Simulation summary

orthorhombic Ga (Cmce) ((100) plane strained biaxially by +1.2%) was studied in DFT (PBE), where its density of states within about 0.2 eV of the Fermi energy equals 0.225 states/eV per atom, its E_strain equals 1.156 meV per atom and its average of the two in-plane principal stresses (tension taken as positive) equals 0.761 GPa.
orthorhombic Nb3TaC4 (Pmmm) was studied in DFT (PBE), where its density of states within about 0.2 eV of the Fermi energy equals 0.349 states/eV per atom.